DFT results

Q: What does r²SCAN+rVV10 give for monoclinic AsCd<sub>2</sub>In<sub>6</sub>P<sub>9</sub>Sn<sub>2</sub>(501) in C2?
A: The surface energy is 0.86 J/m2.

Q: What does r²SCAN give for orthorhombic Hf<sub>2</sub>N<sub>4</sub>SrY(110) in Imma?
A: The surface energy is 1.03 J/m2.